DFT results

tetragonal Mg₄Pt₃Au intermetallic (P4/mmm), (101) surface plane, terminated by half a layer of Pt over Mg and Pt
functional: r2SCAN
WF: 3.74 eV

LaCuO3 (R-3c), neutral O vacancy, O-rich
functional: r2SCAN
unrelaxed E_form: 2.29 eV
total magnetic moment change ΔM: 0.0 μ_B